Calculated properties

1. triclinic magnesium pyrovanadate: GGA-PBEsol (remark: doubtful) harmonic average of the effective mass of holes over crystal directions 2.427 m₀
2. Sr4Li4AsPBi2 (P-6m2): GGA-PBEsol harmonic average of the effective mass of holes over crystal directions 0.202 m₀
3. monoclinic MgNa4Si2Se6 (C2), -3% uniaxial deformation along [100], cell otherwise fixed: HSE06 hybrid DFT (remark: doubtful) harmonic average of the effective mass of holes over crystal directions 1.323 m₀
4. BaAgSeF (P4/nmm): GGA-PBEsol harmonic average of the effective mass of holes over crystal directions 0.574 m₀, G_VRH 25.71 GPa, Hill-averaged Young's modulus 66.90 GPa, second-order elastic constant C11 103.5 GPa, second-order elastic constant C12 31.60 GPa
5. orthorhombic Ag2KPSe4 (I222): rSCAN harmonic average of the effective mass of holes over crystal directions 0.368 m₀
6. orthorhombic lanthanum yttriate (Imma), -1% (100) biaxial strain: HLE16 harmonic average of the effective mass of holes over crystal directions 1.597 m₀
7. tetragonal ordered Cs0.5Na0.5Br (P4/nmm), +0.75% (001) biaxial strain: GGA-PBEsol (remark: doubtful) harmonic average of the effective mass of holes over crystal directions 1.286 m₀
8. anticotunnite dilithium oxide, P = 4 GPa: LAK harmonic average of the effective mass of holes over crystal directions 1.597 m₀
9. CdI2-type ytterbium diiodide: TM (remark: 4f levels left out) harmonic average of the effective mass of holes over crystal directions 0.923 m₀
10. trigonal Sn2GeS6 (P-3m1): TPSS harmonic average of the effective mass of holes over crystal directions 1.286 m₀
11. MnS (P42/mnm): GGA-PBEsol harmonic average of the effective mass of holes over crystal directions 2.926 m₀, highest spin magnetic moment among all atomic sites 3.629 μ_B; vs measured: MnS (α, Fm-3m): ordered moment 5 μB (for Mn, 4.2 K)
12. triclinic C14H16N2Te6 (P-1), P = 4 GPa: r2SCAN+D3(BJ) harmonic average of the effective mass of holes over crystal directions 1.360 m₀
13. tetragonal MgPb3Se4 (I4/mmm): LAK harmonic average of the effective mass of holes over crystal directions 0.184 m₀
14. rhombohedral MgBa2N6Si6O6 (R-3): r2SCAN meta-GGA harmonic average of the effective mass of holes over crystal directions 3.081 m₀
15. orthorhombic ordered Cd0.75Mg0.25S0.5Te0.5 (Pmm2), +0.8% (100) biaxial strain: r2SCAN meta-GGA harmonic average of the effective mass of holes over crystal directions 0.346 m₀, strain energy 0.727 meV/atom, average in-plane stress (tensile positive) 0.598 GPa
16. tetragonal carbon bisulfide (P4_2/mnm): TM (remark: doubtful) harmonic average of the effective mass of holes over crystal directions 1.227 m₀